When a Si dangling bond (backed by three O) with added SH near the interface of SiO2 on Si(110) (at a depth of 4.3 Å in amorphous SiO2 from interface 2) is calculated with r2SCAN meta-GGA (remark: one site in one model; this method missed its lab check), the S–H bond length in charge state 0 is 1.346 Å, the ωe of the S-H stretch, charge state 0 is 2665 1/cm, the anharmonic S–H stretching frequency, charge state 0 is 2572 1/cm, the harmonic vibrational frequency of the S-D stretch, charge 0 is 1914 1/cm and the anharmonic fundamental S–²H stretch wavenumber, charge state 0 is 1865 1/cm.